Simulation summary

Compound, Symmetry, System, Theory, Result
NiSbTe4, P2/m, -, DFT (PBE), average DOS within approximately ±0.4 eV of the Fermi level 0.580 states/eV per atom
PtAgCu2, Pmm2, "Mn on the Cu site (next to 2 Ag, 6 Cu and 4 Pt), 25% Mn", WC, average DOS within approximately ±0.4 eV of the Fermi level 0.374 states/eV per atom; spin polarisation near the Fermi level -4.91 %; total magnetization of the cell 4.29 μ_B; largest local magnetic moment (spin contribution) 3.818 μ_B
Ba2LaAg3O7, Pmmm, -, DFT (PBE), average DOS within approximately ±0.4 eV of the Fermi level 0.227 states/eV per atom
CuZn, R-3m, "Mg on the Zn site, 1 in 16", DFT (PBEsol), average DOS within approximately ±0.4 eV of the Fermi level 0.275 states/eV per atom